First-principles data

Re₇Os₂B₃ in P6̄m2 / r²SCAN / net magnetization: 0.0 μB/atom